At the B2GP-PLYP-D3(BJ)//ωB97X-D3(BJ) level, gaseous Ir(OMe)2⁻ (triplet, anion of: dimethoxoiridium) (remark: the singlet is spin-contaminated, so the true gap is probably about twice this) shows an electronic energy difference (singlet minus triplet) of 0.23 eV. According to r2SCAN, Li interstitial in a-Ta₃N₅ (EF − E_VBM = Eg/2) (remark: not checked against measurements; a learned potential made the glass) has an energetically favoured charge state of 1 e. At the DD-PBE0 level, the O-site Cl dopant in a-InGaZnO₄ (270 K/ps quench) (O site, originally CN = 4 with r(Zn–O) = 1.87, 1.98 Å and r(In–O) = 2.08, 2.22 Å) (remark: a learned potential made the glass; not checked against measurements; one site in one model; includes a lasting rearrangement of the glass) shows an Ec − ε(+/-) of 0.08 eV. At the rev-vdW-DF2 level, the decomposition of surface-bound CH₂CHCCH to surface-bound CH₂CHCC and hydrogen adatom on Ru(10-15) shows a C-H bond length in the transition state (breaking bond) of 1.53 angstrom, a magnitude of the imaginary vibrational wavenumber at the saddle point, slab kept rigid of 770 cm-1, a Q_ads^TS (Bader, net) of -0.83 e and a ΔZPE‡ (forward) of -0.10 eV. According to ωB97M-V//ωB97X-D3(BJ), the gas-phase dissociation SiH(NiPr2)⁺ → SiH + NiPr2⁺ (rearranged) (remark: not checked against measurements) has a D(0 K) of 1.41 eV. At the r2SCAN+rVV10 level, polar orthorhombic (Pca21) HfO2 with Ce on 9.38% of the cation sites (stress-free, one quasi-random Hf29Ce3O64 cell) shows a mean static dielectric constant at fixed strain of 22.9, a clamped static relative permittivity along a (long axis) of 20.2, a clamped static relative permittivity along b of 24.4 and a static relative permittivity εr along the polar c-axis at constant strain of 24.1. According to r2SCAN+rVV10, a top Zr atom (originally bonded to 6 O) carrying 3 acnac (the surface has 3 H on its O atoms; acnac = 4-iminopent-2-en-2-olate) on pristine monoclinic ZrO₂(-111) (1.33 nm² surface cell) (remark: a state may be metastable; crowded by its periodic images) has an atomic charge of Zr from Bader analysis of 2.65 e, a total ligand charge by Bader partitioning of -2.12 e, an outward shift of the Zr atom of 1.47 angstrom, a shortest Zr–surface bond length of 1.97 angstrom and a number of bonds still linking the Zr atom to the surface of 3. According to r2SCAN+rVV10, a free-standing ZrO₂ slab (parent phase: monoclinic P21/c, orientation: (-111), cation layers: 5) (1 O replaced by 2 F apiece on each surface per 44 Å² cell) (remark: not checked against measurements; the k-mesh can miss a band edge) has an electron affinity from the bulk CBM, averaged over both surfaces of 3.20 eV. According to ωB97X-D3(BJ), gaseous ZrCp(NMe2)2⁻ (singlet, anion of: (cyclopentadienyl)bis(dimethylamido)zirconium) (remark: a ground state's spin is unsure; more diffuse functions might bind the anion more; the ion is at best metastable) has a min. Zr-C distance (centre to ligand) of 2.365 angstrom, a maximum centre-to-ligand Zr–C distance of 2.598 angstrom, a min. Zr-N distance (centre to ligand) of 2.103 angstrom, a maximum centre-to-ligand Zr–N distance of 2.117 angstrom, a ∠(Cp–Zr–N)_min of 113 ° and a maximum Cp–Zr–N angle of 131 °. At the PBEsol ΔSCF on r2SCAN+rVV10 geometries level, a C atom (in C4MoO4; bonded to O and Mo; one of 3 alike) of reacted Mo(CO)6 (split into C4MoO4 (on Ir) and 2 × CO (on Ir)) on clean Ir(111) (adsorbate coverage of 0.98 per nm²) (remark: its lab check passed, but had no case like this; other products may be lower) shows a BE(C 1s) relative to the Fermi edge with single-line experimental calibration of 285.60 eV. According to CCSD(T)//PBE0-D3(BJ), the gas-phase reaction SiMe3(nBu) → SiHMe3 + C4H8 (C4H8: 1-butene) (remark: not checked against measurements) has a one-step activation enthalpy at 298 K of 362.2 kJ/mol. At the r2SCAN level, an O atom (bonded to 1 Ga and 2 Zn; 3.14 Å from the defect) at interstitial H (charge +1; as a hydroxyl; nearest metals Zn at 2.5 Å, Zn at 2.6 Å, Zn at 2.6 Å, Zn at 2.9 Å and Zn at 3.0 Å) in amorphous indium gallium zinc oxide with an atomic ratio of In:Ga:Zn = 1:1:2 (remark: such values missed their lab check; a learned potential made the glass; includes a lasting rearrangement of the glass) shows an oxygen-17 quadrupolar coupling C_Q of 4.63 MHz and a η (EFG) of 0.75. At the scalar-relativistic PBE0 level, the K–Tc pair (neutral atoms, isolated) (lowest potential curve found, separated-atom asymptote set to zero) (remark: not checked against measurements) shows an interaction energy at a separation of 2 Å of 1.887 eV, an interaction energy at a separation of 2.2 Å of 0.773 eV, an interaction energy at a separation of 2.4 Å of 0.050 eV and an interaction energy at a separation of 2.6 Å of -0.428 eV. At the HSE06 level, lithium at the aluminum position in alpha-Al₂O₃ (R-3c, no. 167) shows a dNN(Li–O) at q = +1 of 1.94 angstrom, a lithium displacement from the lattice site in the +1 charge state of 0.12 angstrom, a dNN(Li–O) at q = 0 of 1.82 angstrom, a lithium displacement from the lattice site in the 0 charge state of 0.20 angstrom, a dNN(Li–O) at q = -2 of 1.91 angstrom and a lithium displacement from the lattice site in the -2 charge state of 0.14 angstrom. According to ωB97M-V/SMD//B3LYP-D4, the aqueous cleavage of the Si-O bond of Si(OH)2-O in the ring Si(OH)2O(Si(OH)2O)3 (a cluster model of SiO2) by HF (3 further explicit waters, etchant at 1 mol/L, an alternative to the lowest path found, associative path) (remark: this method missed its lab check) has a Δ‡G at 25 °C (greatest increase from the reactants or any preceding local minimum) of 61.0 kJ/mol. At the rev-vdW-DF2//r2SCAN+rVV10 level, the reaction O-H* + Ru(C6H6)(chd) → O-Ru(C6H6)(chd·H)* (Ru(C6H6)(chd) = (benzene)(1,3-cyclohexadiene)ruthenium) on amorphous WO3 with 4.1 OH per nm² (a model of tungsten's native oxide) (1.46 nm² cell) (remark: not checked against measurements; one patch of a glass that a learned potential made) shows a reaction energy from the separated reactants to the adsorbed products of -0.99 eV.